## SiOCH, modeled as methylated amorphous SiO2 with 2.8 Si-CH3 and 1.4 OH per nm², reaction O-H* + WCl5 → O-WCl4* + HCl, in-plane cell area 1.45 nm², pressure of the gas 10 Pa
transition-state theory on rev-vdW-DF2//r²SCAN+rVV10 results
remark: this method missed its lab check on sticking probabilities; one patch of a glass that a learned potential made; the slab may have a lower form
base-10 logarithm of the per-site net rate in s⁻¹ at 150 °C, assuming no competing reactions: 1.3
base-10 logarithm of the per-site net rate in s⁻¹ at 250 °C, assuming no competing reactions: 0.8
base-10 logarithm of the per-site net rate in s⁻¹ at 350 °C, assuming no competing reactions: 0.5
base-10 logarithm of the per-site net rate in s⁻¹ at 450 °C, assuming no competing reactions: 0.2

## amorphous Si3N4 with 4.3 NH2 and 4.3 NH per nm², reaction N-H* + Hf(NMe2)4 → N-Hf(NMe2)3* + HNMe2 (Hf(NMe2)4 = tetrakis(dimethylamido)hafnium) at a full inhibitor layer of HCOOH (bound by HCOOH + NH2* → CHO2* + NH3; 4.3 per nm²), 1.16 nm² cell, gas at 10 Pa
transition-state theory on r²SCAN+rVV10 results
remark: not checked against measurements; an unconfirmed saddle; its edge-sharing tetrahedra may be unusually reactive; one patch of a glass that a learned potential made; the separated products may be too high; the slab has a lower form; with estimated vibrations
base-10 logarithm of the per-site net rate in s⁻¹ at 150 °C, assuming no competing reactions: -0.1
base-10 logarithm of the per-site net rate in s⁻¹ at 250 °C, assuming no competing reactions: -0.9
base-10 logarithm of the per-site net rate in s⁻¹ at 350 °C, assuming no competing reactions: -1.5

## bare Ru(0001), reaction Hf(NEtMe)4 → Hf(NEtMe)3* + NEtMe* (Hf(NEtMe)4 = tetrakis(ethylmethylamido)hafnium) at a full inhibitor layer of butanethiol (bound by BuSH → C4H9S* + ½ H2; 5.7 per nm²), less one molecule per cell,, 1.57 nm² cell, gas at 10 Pa
transition-state theory on rev-vdW-DF2//r²SCAN+rVV10 results
remark: not checked against measurements; from a constrained structure, not a true saddle; the final products' energy is unknown; with estimated vibrations
base-10 logarithm of the per-site net rate in s⁻¹ at 150 °C, assuming no competing reactions: -65.4
base-10 logarithm of the per-site net rate in s⁻¹ at 250 °C, assuming no competing reactions: -54.2
base-10 logarithm of the per-site net rate in s⁻¹ at 350 °C, assuming no competing reactions: -46.6

## a-Al2O3 with an OH site density of 7.2 sites/nm², reaction Mo(MeCp)(CO)2(NO) → Mo(MeCp)(CO)(NO)* + CO (Mo(MeCp)(CO)2(NO) = dicarbonyl(methylcyclopentadienyl)(nitrosyl)molybdenum) at a full inhibitor layer of bis(dimethylamino)dimethylsilane (bound by SiMe2(NMe2)2 + H* → SiC4H12N* + C2H7N; 1.8 per nm²), in-plane cell area 1.11 nm², pressure of the gas 10 Pa
transition-state theory on ωB97M-V//r²SCAN+rVV10 results
remark: not checked against measurements; an unconfirmed saddle; one patch of a glass that a learned potential made; the slab has a lower form; with estimated vibrations
base-10 logarithm of the per-site net rate in s⁻¹ at 150 °C, assuming no competing reactions: -17.1
base-10 logarithm of the per-site net rate in s⁻¹ at 250 °C, assuming no competing reactions: -14.4
base-10 logarithm of the per-site net rate in s⁻¹ at 350 °C, assuming no competing reactions: -12.5

## bare TiN(100), reaction Ru(EtCp)2 → C14H17Ru* + H* (by C-H scission, on the surface's metal atoms; Ru(EtCp)2 = bis(ethylcyclopentadienyl)ruthenium) at a full inhibitor layer of hexamethyldisilazane (bound by SiMe3(NHSiMe3) → Si2C6H18N* + ½ H2; 1.7 per nm²), 1.78 nm² cell, gas at 10 Pa
transition-state theory on optB88-vdW//r²SCAN+rVV10 results
remark: not checked against measurements; assumes that the H is carried off; its electronic state is in doubt; with estimated vibrations
base-10 logarithm of the per-site net rate in s⁻¹ at 150 °C, assuming no competing reactions: -14.4
base-10 logarithm of the per-site net rate in s⁻¹ at 250 °C, assuming no competing reactions: -11.8
base-10 logarithm of the per-site net rate in s⁻¹ at 350 °C, assuming no competing reactions: -10.0

## a-HfO2 with an OH site density of 6.7 sites/nm², reaction O-H* + Ru(tmm)(CO)3 → O-Ru(CO)3(tmm·H)* (Ru(tmm)(CO)3 = tricarbonyl(trimethylenemethane)ruthenium) at a full inhibitor layer of 3-hexyne (bound by hexyne + H* → C6H11*; 2.5 per nm²), in-plane cell area 1.19 nm², pressure of the gas 10 Pa
transition-state theory on rev-vdW-DF2//r²SCAN+rVV10 results
remark: not checked against measurements; one patch of a glass that a learned potential made; the product can fall back, so it assumes a further step that takes 1 s; with estimated vibrations
base-10 logarithm of the per-site net rate in s⁻¹ at 150 °C, assuming no competing reactions: -29.4
base-10 logarithm of the per-site net rate in s⁻¹ at 250 °C, assuming no competing reactions: -26.2
base-10 logarithm of the per-site net rate in s⁻¹ at 350 °C, assuming no competing reactions: -24.3

## hydroxylated monoclinic ZrO2 (-111) surface with a bridging OH density of 4.5 nm⁻², reaction [C2H5O]* + Ru(EtCp)2 → EtCp* + [C2H5O]Ru(EtCp) (Ru(EtCp)2 = bis(ethylcyclopentadienyl)ruthenium) at a full inhibitor layer of ethanol (bound by EtOH + OH* → C2H5O* + H2O; 4.5 per nm²), less one molecule per cell,, in-plane cell area 1.33 nm², pressure of the gas 10 Pa
transition-state theory on rev-vdW-DF2//r²SCAN+rVV10 results
remark: not checked against measurements; a higher saddle may lie on the way; from a constrained structure, not a true saddle; the constraint may raise the top; the separated products may be too high; with estimated vibrations
base-10 logarithm of the per-site net rate in s⁻¹ at 150 °C, assuming no competing reactions: -39.2
base-10 logarithm of the per-site net rate in s⁻¹ at 250 °C, assuming no competing reactions: -32.0
base-10 logarithm of the per-site net rate in s⁻¹ at 350 °C, assuming no competing reactions: -27.2

## OH-terminated a-TiO2 (4.1 groups/nm²) following O–H* + Ru(tmm)(CO)3(g) → O–Ru(CO)3(tmm·H)*, reaction Ru(CO)3(tmm·H)* + H2 → RuH(CO)3* + tmm·H2, in-plane cell area 1.46 nm², pressure of the gas 10 Pa
transition-state theory on ωB97M-V//r²SCAN+rVV10 results
remark: not checked against measurements; one patch of a glass that a learned potential made; with estimated vibrations
base-10 logarithm of the per-site net rate in s⁻¹ at 150 °C, assuming no competing reactions: -14.7
base-10 logarithm of the per-site net rate in s⁻¹ at 250 °C, assuming no competing reactions: -11.3
base-10 logarithm of the per-site net rate in s⁻¹ at 350 °C, assuming no competing reactions: -9.0
base-10 logarithm of the per-site net rate in s⁻¹ at 450 °C, assuming no competing reactions: -7.3